We ran DFT-r2SCAN on a (210)-oriented surface of orthorhombic Sc$_{2}$Au (#62) and found that its surface energy σ is 1.46 J/m^2.